| crystal | symmetry | system | method | remark | interatomic distance for the most elongated Al–Al neighbor pair under 25% tensile strain [Å] | interatomic distance for the most elongated Al–Al neighbor pair under 27.5% tensile strain [Å] | interatomic distance for the most elongated Al–Al neighbor pair under 30% tensile strain [Å] | interatomic distance for the most elongated Al–Al neighbor pair under 32.5% tensile strain [Å] | interatomic distance for the most elongated Al–Al neighbor pair under 35% tensile strain [Å] | interatomic distance for the most elongated Al–Al neighbor pair under 37.5% tensile strain [Å] |
|---|---|---|---|---|---|---|---|---|---|---|
| PtAl2 | Fm-3m, #225 | CaF2 structure, [100] tensile test at a constant negative hydrostatic pressure of magnitude 2 GPa, other stresses relaxed, stress and strain zeroed at that pressure | r2SCAN | past the first instability in r2SCAN | 3.705 | 3.779 | 3.853 | 3.927 | 4.001 | 4.075 |